Formula  Symmetry  System  Method  Remark  Principal ²⁹Si hyperfine value (smallest in size) [MHz]  Principal ²⁹Si hyperfine value (middle in size) [MHz]  Principal ²⁹Si hyperfine value (largest in size) [MHz]
diamond cubic Si  -  platinum–antimony defect pair (Pt_Si–Sb_Si), charge 0, spin 1/2, about Cs symmetry, nucleus: Si with 1 Pt at 2.30 Å and 3 Si at 2.32 to 2.41 Å, 2.3 Å from the atom with the most spin, mean of 2 alike  DFT-HSE06  rough, as it's sensitive to the k-mesh; the isotropic part lacks core polarization  -7.50  -9.11  -22.3
4H-SiC  P63mc  Pd on Si's site, 4H polytype, charge +1, spin 1/2, on the hexagonal site of Si, about C3v symmetry, nucleus: Si with 4 C at 1.87 to 1.88 Å, 5.01 Å from the atom with the most spin, mean of 3 alike  DFT-HSE06  the isotropic part lacks core polarization  -10.2  -10.6  -14.5
α-quartz SiO2  -  gallium–zirconium defect pair (Ga_Si–Zr_Si), charge 0, spin 1/2, about C1 symmetry, nucleus: Si with 4 O at 1.60 to 1.62 Å, 4.18 Å from the atom with the most spin  DFT-HSE06  HSE06, which gave the structure, may spread the hole too far; the isotropic part lacks core polarization  0.04  -0.10  -0.72